r²SCAN predicts that SnCd3SSe3 [I4mm] has an average volume per atom of 23.4 Å³/atom. BEEF-vdW predicts that VFe6Ni7 [P4/mmm] has a net spin moment of 1.37 μB per atom. HSE12s predicts that YGe3 [Cmcm] (+2% biaxial strain in the (100) plane, other dimensions held) has a density of states within about 0.2 eV of the Fermi energy of 0.309 states/eV per atom. HISS gives NbCo6Al5 [Cmmm] a calculated energy band gap of 0.00 eV. WC gives MgMnSe2 [P4/mmm] (remark: not the ground state) a net spin moment of 1.18 μB per atom. r²SCAN predicts that Sc8In2AlGa [Imm2] (biaxial ε_∥ = +3%, (100) plane) has a density of states within about 0.4 eV of the Fermi energy of 1.080 states/eV per atom, an E_strained − E_unstrained of 14.72 meV per atom and an average of the two in-plane principal stresses (tension taken as positive) of 3.256 GPa. SevenNet-l3i5 (machine-learned potential) gives BaMg2LaFe [P4/mmm] an E_form of 0.16 eV/atom. HSE06+BSE predicts that Sc2Ti2O7 [Fd-3m] (pressure: 8 GPa) has a BSE refractive index at 589 nm of 2.421. r²SCAN gives CoPtNi3Al5 [I4mm] a density of states within about 0.4 eV of the Fermi energy of 0.483 states/eV per atom and an energy relative to the P4mm ordering with 18% unlike pairs of 8.562 meV per atom. HSE06 predicts that magnesium gallium selenide [R3m] has a ρ_calc of 5.003 g/cc, an average nearest-neighbour interatomic distance of 2.518 Å, an a-axis lattice constant of 7.655 Å, a cell parameter along the c axis of 18.82 Å and a mean bond length between the Se site and its 4 nearest neighbours of 2.592 Å. r2SCAN+D3(BJ) gives W2SSe2Te [P3m1] (biaxial ε_∥ = -0.8%, (0001) plane) an average volume per atom of 20.7 Å³/atom. r²SCAN gives Ti4Co2AgIn4 [P2/m] (biaxial ε_∥ = +1.2%, (001) plane) an E_strained − E_unstrained of 2.604 meV per atom and an average of the two in-plane principal stresses (tension taken as positive) of 2.003 GPa.